Simulation summary

Task: estimate the ωB97M-V/SMD//B3LYP-D4 with no outer waters result for aqueous [SbCl(OH)2] (trigonal pyramidal, singlet).
Answer: Wiberg bond order from Sb to Cl 0.71 and Wiberg bond order from Sb to hydroxide 0.74

Q: What does ωB97M-V/SMD//B3LYP-D4 with no outer waters give for the aqueous species SbCl6⁻ (octahedral, S = 0)?
A: The Wiberg bond order from Sb to Cl is 0.62.